Calculated properties

r2SCAN gives ZrPt2Cu (space group Pmmn, #59) a permittivity at 633 nm (ε1) of 5.1 and a permittivity at 633 nm (ε2) of 24.